Within r2SCAN+rVV10 with HSE06 band edges, the BaSe(100) (Fm-3m)/BaMg₂Bi₂(10-11) (P-3m1) heterojunction is found to have a VBO (BaSe relative to BaMg₂Bi₂) of -2.30 eV and a CBO (BaSe relative to BaMg₂Bi₂) of -0.201 eV.
a TaS₂(0001) (P6₃/mmc)/W(111) (Pm-3n) stack was studied in r2SCAN+rVV10, where its ideal work of separation (W_sep) equals 2.76 J/m², its shortest film–substrate distance equals 2.33 Å and its contact potential difference equals 1.82 eV.
Within r2SCAN+rVV10, a PbO(100) (Pbcm)/WS₂(0001) (P6₃/mmc) stack is found to have an ideal work of separation (W_sep) of 0.342 J/m², a shortest film–substrate distance of 3.57 Å and an interfacial dipole shift of -0.230 eV.
the SrZn₂P₂(0001) (P-3m1)/SrMg₂Bi₂(0001) (P-3m1) heterojunction was studied in r2SCAN+rVV10 with HSE06 band edges, where its VBO (SrZn₂P₂ relative to SrMg₂Bi₂) equals -0.885 eV and its CBO (SrZn₂P₂ relative to SrMg₂Bi₂) equals -0.00400 eV.
Within G0W0 from r2SCAN (with r2SCAN's spin-orbit coupling added), Rb2K2Ge9 (I4mm) is found to have a calculated min. direct gap (G0W0, incl. SOC) of 2.16 eV and a calculated ΔEg (direct minus fundamental, SOC-corrected G0W0) of 0.23 eV.
Within r²SCAN, MgPdP (F-43m) is found to have a calculated bandgap energy of 0.00 eV.
Within r2SCAN+rVV10 with HSE06 band edges, YScO₃(001) (Pnma) contacted by Al(110) (Fm-3m) (remark: this method failed a lab check: a barrier's change between two metals on one substrate) is found to have an n-type Schottky barrier height of 3.01 eV and a p-type Schottky barrier height of 3.30 eV.
the NaF(100) (Fm-3m)/RbPrSe₂(10-14) (R-3m) heterojunction was studied in r2SCAN+rVV10 with HSE06 band edges (remark: 4f levels left out), where its VBO (NaF relative to RbPrSe₂) equals -4.51 eV and its CBO (NaF relative to RbPrSe₂) equals 1.81 eV.
Within dielectric-dependent PBE0, a-YO₀.₉₁N₀.₃₉/4H-SiC (remark: a learned potential made the glass) is found to have a calculated band gap of the dielectric of 3.44 eV.
monolayer GeSe on TaS2 was studied in r2SCAN+rVV10, where its unrelaxed interfacial cleavage energy equals 0.410 J/m², its equilibrium interlayer distance deq equals 3.09 Å, its contact work function equals 6.07 eV and its vacuum level shift on adding the 2D layer equals -0.875 eV.
Within r2SCAN+rVV10 with HSE06 band edges, P42/mnm TaO2(100) on F-43m GaAs(110) (remark: this method failed a lab check: a barrier's change between two metals on one substrate) is found to have an n-type Schottky barrier height of 1.03 eV and a p-type Schottky barrier height of 0.274 eV.
Ga on Si(001) was studied in r²SCAN, where its interfacial energy σ equals 0.928 J/m².
the (100) tungsten monoboride surface (Fm-3m, #225) was studied in r²SCAN, where its work function Φ equals 4.76 eV.
Within r2SCAN+rVV10, an Al₂O₃(0001) (R-3c)/InP(111)B (F-43m) stack is found to have an ideal work of separation (W_sep) of 1.14 J/m², a shortest film–substrate distance of 2.11 Å and an interfacial dipole shift of 0.273 eV.
Pt₃Ni on a-SiO₂ was studied in r2SCAN with HSE06 band edges (remark: a learned potential made the glass; doubtful), where its p-type Schottky barrier height equals 4.25 eV.
Within r²SCAN, Na2AlSi3ON5 (P21) is found to have a rigidity modulus of 108 GPa and an E of 270 GPa.
Within r²SCAN, Ga₂Zn₃V₈TiC₄ (P-6m2, #187) is found to have an atomic volume of 12.3 Å3/atom.
a MgBr₂(0001) (P-3m1)/BeTe(110) (F-43m) stack was studied in r2SCAN+rVV10, where its ideal work of separation (W_sep) equals 0.164 J/m², its shortest film–substrate distance equals 3.84 Å and its interfacial dipole shift equals -0.0275 eV.
Within r2SCAN+rVV10 with HSE06 band edges, AlN(11-20) (P6₃mc) contacted by Ta₄AlC₃(0001) (P6₃/mmc), fit 3 (remark: this method failed a lab check: a barrier's change between two metals on one substrate) is found to have an n-type Schottky barrier height of 2.24 eV and a p-type Schottky barrier height of 3.41 eV.
the (331) GaIr₆Ta surface (Fm-3m, #225) was studied in r²SCAN, where its surface energy per unit area equals 2.70 J/m².
amorphous BYO3 on 4H-SiC was studied in dielectric-dependent PBE0 (remark: a learned potential made the glass), where its calculated band gap of the dielectric equals 7.20 eV.
a TaAs₂(100) (C2/m)/B₆As(10-11) (R-3m) stack was studied in r2SCAN+rVV10, where its shortest film–substrate distance equals 2.03 Å and its interfacial dipole shift equals -0.0574 eV.
Fe₂LaRaO₅ (Pmma, #51) was studied in r²SCAN, where its maximum atomic magnetic moment μ_max equals 3.58 μB, its μ_0M_s equals 0.00 T and its energy of the lowest non-ferromagnetic order relative to the ferromagnetic state equals -159.4 meV per magnetic atom.
GaP(111)B (F-43m) contacted by Bi(0001) (R-3m) was studied in r2SCAN+rVV10 with HSE06 band edges (remark: this method failed a lab check: a barrier's change between two metals on one substrate), where its n-type Schottky barrier height equals 1.30 eV and its p-type Schottky barrier height equals 0.910 eV.
a MgBr₂(0001) (P-3m1)/BaS(100) (Fm-3m) stack was studied in r2SCAN+rVV10, where its ideal work of separation (W_sep) equals 0.234 J/m², its shortest film–substrate distance equals 3.75 Å and its interfacial dipole shift equals -0.178 eV.
the CdBr₂(0001) (P6₃mc) [4H polytype]/Mg₂NF(001) (I4₁/amd) heterojunction was studied in r2SCAN+rVV10 with HSE06 band edges, where its VBO (CdBr₂ relative to Mg₂NF) equals -2.83 eV and its CBO (CdBr₂ relative to Mg₂NF) equals -2.62 eV.
Within HSE06 with spin–orbit coupling, the InₓGa₁₋ₓAs (x = 0.875)/Al₀.₆₈₇₅Ga₀.₃₁₂₅As₀.₆₈₇₅Sb₀.₃₁₂₅ heterojunction on a (001) In₀.₃₇₅Al₀.₆₂₅As substrate is found to have a CBO (Al₀.₆₈₇₅Ga₀.₃₁₂₅As₀.₆₈₇₅Sb₀.₃₁₂₅ relative to In₀.₈₇₅Ga₀.₁₂₅As) of 1.04 eV, a VBO (In₀.₈₇₅Ga₀.₁₂₅As relative to Al₀.₆₈₇₅Ga₀.₃₁₂₅As₀.₆₈₇₅Sb₀.₃₁₂₅) of 0.180 eV, a calculated band gap of In₀.₈₇₅Ga₀.₁₂₅As of 0.376 eV and a calculated band gap of Al₀.₆₈₇₅Ga₀.₃₁₂₅As₀.₆₈₇₅Sb₀.₃₁₂₅ of 1.60 eV.
In0.4375Ga0.5625As0.5625P0.4375/In0.5Al0.5P on GaAs(001) was studied in HSE06 with spin–orbit coupling, where its CBO (In₀.₅Al₀.₅P relative to In₀.₄₃₇₅Ga₀.₅₆₂₅As₀.₅₆₂₅P₀.₄₃₇₅) equals 0.249 eV, its VBO (In₀.₄₃₇₅Ga₀.₅₆₂₅As₀.₅₆₂₅P₀.₄₃₇₅ relative to In₀.₅Al₀.₅P) equals 0.669 eV, its calculated band gap of In₀.₄₃₇₅Ga₀.₅₆₂₅As₀.₅₆₂₅P₀.₄₃₇₅ equals 1.28 eV and its calculated band gap of In₀.₅Al₀.₅P equals 2.20 eV.
a RuO₂(100) (P4₂/mnm)/ZnF₂(110) (P4₂/mnm) stack, fit 3 was studied in r2SCAN+rVV10, where its shortest film–substrate distance equals 1.96 Å and its interfacial dipole shift equals -0.825 eV.
the KCl(100) (Fm-3m)/LiH(100) (Fm-3m) heterojunction was studied in r2SCAN+rVV10 with HSE06 band edges, where its VBO (KCl relative to LiH) equals -2.46 eV and its CBO (KCl relative to LiH) equals 0.166 eV.
Within r2SCAN+rVV10 with HSE06 band edges, the SiC(110) (F-43m)/ZnSnAs₂(110) (I-42d) heterojunction is found to have a VBO (SiC relative to ZnSnAs₂) of -0.904 eV and a CBO (SiC relative to ZnSnAs₂) of 0.676 eV.
Within r2SCAN+rVV10, P-3m1 Ta2C(0001) on F-43m BeS(110) (remark: this method failed a lab check: work of separation) is found to have an ideal work of separation (W_sep) of 2.09 J/m².